Simulation summary

[r²SCAN] MoN (molybdenum mononitride) in Pm-3m, (111) facet, outermost layer a half-occupied layer of N, subsurface Mo: surface energy = 2.2 J/m2
[r²SCAN] YPd2B2C (yttrium palladium borocarbide) in I4/mmm, (112) facet, outermost layer B, subsurface YPd2C: surface energy = 1.3 J/m2